Calculated properties

the amidine HMe-amd (N,N′-dimethylacetamidine) on Al/Ru-terminated RuAl(110) (HMe-amd: N,N'-dimethylacetamidine) was studied in optB88-vdW//rev-vdW-DF2 (remark: the same calculation in rev-vdW-DF2 missed its lab check on binding energies), where its harmonic free energy of adsorption at 10 Pa and 200 °C equals -0.46 eV, its harmonic free energy of adsorption at 10 Pa and 300 °C equals -0.14 eV and its harmonic free energy of adsorption at 10 Pa and 400 °C equals 0.18 eV.

Within r2SCAN+rVV10//rev-vdW-DF2, Al(CH3)ClI at Al-terminated ZrAl3(110) (D0₂₃ phase) (remark: the same calculation in rev-vdW-DF2 missed its lab check on binding energies; some starts fell apart, so it may be short-lived) is found to have a harmonic free energy of adsorption at 10 Pa and 200 °C of -0.76 eV, a harmonic free energy of adsorption at 10 Pa and 300 °C of -0.49 eV and a harmonic free energy of adsorption at 10 Pa and 400 °C of -0.22 eV.

Within r2SCAN+rVV10//rev-vdW-DF2, CH3CHCHN(CH3)CH3 adsorbate on Al/Cu-terminated θ-phase CuAl2(101) (remark: the same calculation in rev-vdW-DF2 missed its lab check on binding energies) is found to have a harmonic free energy of adsorption at 10 Pa and 200 °C of 0.24 eV, a harmonic free energy of adsorption at 10 Pa and 300 °C of 0.51 eV and a harmonic free energy of adsorption at 10 Pa and 400 °C of 0.78 eV.

Within optB88-vdW//rev-vdW-DF2, CH3CHCH2 adsorbed on Si/Ti-terminated Ti5Si3(0001) (remark: the same calculation in rev-vdW-DF2 missed its lab check on binding energies; the program warned about an electronic state) is found to have a harmonic free energy of adsorption at 10 Pa and 200 °C of -0.53 eV, a harmonic free energy of adsorption at 10 Pa and 300 °C of -0.26 eV and a harmonic free energy of adsorption at 10 Pa and 400 °C of 0.01 eV.

CH3N(CH3)CHCH2 on the Al-terminated (10-11) surface of Ni2Al3 was studied in r2SCAN+rVV10//rev-vdW-DF2 (remark: the same calculation in rev-vdW-DF2 missed its lab check on binding energies), where its harmonic free energy of adsorption at 10 Pa and 200 °C equals -0.92 eV, its harmonic free energy of adsorption at 10 Pa and 300 °C equals -0.61 eV and its harmonic free energy of adsorption at 10 Pa and 400 °C equals -0.31 eV.

Al(N(CH3)2)2(dmap) adsorbed on Al-terminated NiAl(100) (dmap: 1-dimethylamino-2-propoxide) was studied in rev-vdW-DF2 (remark: this method missed its lab check on binding energies), where its harmonic free energy of adsorption at 10 Pa and 200 °C equals -1.66 eV, its harmonic free energy of adsorption at 10 Pa and 300 °C equals -1.32 eV and its harmonic free energy of adsorption at 10 Pa and 400 °C equals -0.99 eV.

Within optB88-vdW//rev-vdW-DF2, atomic F adsorbed on Pt(111) (remark: the same calculation in rev-vdW-DF2 missed its lab check on binding energies) is found to have a harmonic free energy of adsorption at 10 Pa and 200 °C of -2.10 eV, a harmonic free energy of adsorption at 10 Pa and 300 °C of -1.90 eV and a harmonic free energy of adsorption at 10 Pa and 400 °C of -1.70 eV.

adsorbed SiH3OCH(CH3)2 on Si–Ti-terminated C54-TiSi2(131) (lattice constants ordered a < b < c) was studied in rev-vdW-DF2 (remark: this method missed its lab check on binding energies; some starts fell apart, so it may be short-lived), where its harmonic free energy of adsorption at 10 Pa and 200 °C equals -0.55 eV, its harmonic free energy of adsorption at 10 Pa and 300 °C equals -0.26 eV and its harmonic free energy of adsorption at 10 Pa and 400 °C equals 0.02 eV.

the amidine HMe-amd (N,N′-dimethylacetamidine) on Co/Si-terminated CoSi2(110) (HMe-amd: N,N'-dimethylacetamidine) was studied in optB88-vdW//rev-vdW-DF2 (remark: the same calculation in rev-vdW-DF2 missed its lab check on binding energies), where its harmonic free energy of adsorption at 10 Pa and 200 °C equals -0.45 eV, its harmonic free energy of adsorption at 10 Pa and 300 °C equals -0.14 eV and its harmonic free energy of adsorption at 10 Pa and 400 °C equals 0.17 eV.

AlH2(acac) adsorbed on Al/Cu-terminated η2-CuAl(001) (axes b < c < a) (acac: acetylacetonate) was studied in rev-vdW-DF2 (remark: this method missed its lab check on binding energies), where its harmonic free energy of adsorption at 10 Pa and 200 °C equals -1.16 eV, its harmonic free energy of adsorption at 10 Pa and 300 °C equals -0.83 eV and its harmonic free energy of adsorption at 10 Pa and 400 °C equals -0.51 eV.

the Si-terminated HfSi(210) slab with SiI2 adsorbed (bulk axes b < c < a) was studied in optB88-vdW//rev-vdW-DF2 (remark: the same calculation in rev-vdW-DF2 missed its lab check on binding energies), where its harmonic free energy of adsorption at 10 Pa and 200 °C equals -1.84 eV, its harmonic free energy of adsorption at 10 Pa and 300 °C equals -1.58 eV and its harmonic free energy of adsorption at 10 Pa and 400 °C equals -1.32 eV.

ZnCl2* on W(110) was studied in optB88-vdW//rev-vdW-DF2 (remark: the same calculation in rev-vdW-DF2 missed its lab check on binding energies; some starts fell apart, so it may be short-lived), where its harmonic free energy of adsorption at 10 Pa and 200 °C equals -1.10 eV, its harmonic free energy of adsorption at 10 Pa and 300 °C equals -0.88 eV and its harmonic free energy of adsorption at 10 Pa and 400 °C equals -0.66 eV.

SiF3N(CH3)2 adsorbed on Si-terminated MnP-type RhSi(011) (axes b < a < c) was studied in r2SCAN+rVV10//rev-vdW-DF2 (remark: the same calculation in rev-vdW-DF2 missed its lab check on binding energies), where its harmonic free energy of adsorption at 10 Pa and 200 °C equals 0.29 eV.

SiCl3N(C(CH3)(NCH3))(CH3) on the NiSi(010) surface terminated by both Ni and Si (axes b < a < c) was studied in optB88-vdW//rev-vdW-DF2 (remark: the same calculation in rev-vdW-DF2 missed its lab check on binding energies; a lower, chelated state may have been missed), where its harmonic free energy of adsorption at 10 Pa and 200 °C equals -0.17 eV, its harmonic free energy of adsorption at 10 Pa and 300 °C equals 0.16 eV and its harmonic free energy of adsorption at 10 Pa and 400 °C equals 0.49 eV.

Within optB88-vdW//rev-vdW-DF2, SiH2F2 adsorbed on Si-terminated Mo5Si3(110) (remark: the same calculation in rev-vdW-DF2 missed its lab check on binding energies) is found to have a harmonic free energy of adsorption at 10 Pa and 200 °C of 0.14 eV, a harmonic free energy of adsorption at 10 Pa and 300 °C of 0.39 eV and a harmonic free energy of adsorption at 10 Pa and 400 °C of 0.64 eV.